Calculated properties

1. 4H-silicon carbide, B-on-Si substitution, 4H polytype, charge 0, spin 1/2, on the hexagonal site of Si, about Cs symmetry, nucleus: Si with 4 C at 1.86 to 1.89 Å, 1.86 Å from the atom with the most spin: PBEsol on HSE06 geometries (remark: the isotropic part lacks core polarization) Si-29 contact hyperfine constant 16.8 MHz, anisotropic ²⁹Si hyperfine constant b (A∥ = a + 2b) 0.10 MHz
2. diamond cubic Si (space group Fd-3m), interstitial Cr, charge +1, spin 5/2, about Td symmetry, nucleus: Si with 4 Si at 2.36 Å, 6.09 Å from the atom with the most spin, mean of 24 alike: r2SCAN on HSE06 geometries (remark: the isotropic part lacks core polarization) Si-29 contact hyperfine constant -0.79 MHz, anisotropic ²⁹Si hyperfine constant b (A∥ = a + 2b) -0.14 MHz